Calculated properties

- H-terminated Si(111), reaction Si3H8(g) + H* → SiH3* + Si2H6(g) (exchange with a surface group; the molecule's Si atom gives one of its own H atoms to the leaving group, and takes the surface's) at a surface Si atom, periodic surface cell, 1.15 nm²: transition-state theory on ωB97M-V//r2SCAN+rVV10 (remark: not checked against measurements; a higher saddle may lie on the way) log₁₀ of the rate of crossing the barrier from the gas, per free site, in s⁻¹, at p = 1 Torr and T = 400 °C -9.1, log₁₀ of the rate of crossing the barrier from the gas, per free site, in s⁻¹, at p = 1 Torr and T = 600 °C -6.6, log₁₀ of the rate of crossing the barrier from the gas, per free site, in s⁻¹, at p = 1 Torr and T = 800 °C -5.0, log₁₀ of the rate of crossing the barrier from the gas, per free site, in s⁻¹, at p = 1 Torr and T = 1000 °C -3.8, log10 k (s⁻¹) for barrier crossing from the adsorbed state, 400 °C -0.6, log10 k (s⁻¹) for barrier crossing from the adsorbed state, 600 °C 2.4
- a-SiO2 surface with OH coverage of 4.1 nm⁻², etch step (*O)2SiF2 + PF5(g) → (*O)SiF3 + *OPF4 (PF5 breaking the Si-O back bond; once the site has reacted with 1 HF), Si site with initial bond lengths Si-F 1.57, 1.58 Å and Si-O 1.59, 1.61 Å, breaking the 1.59 Å bond, 1.45 nm² cell: transition-state theory on RPBE//r2SCAN+rVV10 (remark: r2SCAN+rVV10 missed its lab check on barriers; one patch of a glass that a learned potential made; one site of one small amorphous model; the surface is metastable, as it has a lower form) base-10 logarithm of the reaction rate in s⁻¹ per unoccupied site, starting from the gaseous reactant at 1 Torr and 25 °C -32.6, base-10 logarithm of the reaction rate in s⁻¹ per unoccupied site, starting from the gaseous reactant at 1 Torr and 250 °C -18.7, base-10 logarithm of the reaction rate in s⁻¹ per unoccupied site, starting from the gaseous reactant at 1 Torr and 600 °C -11.1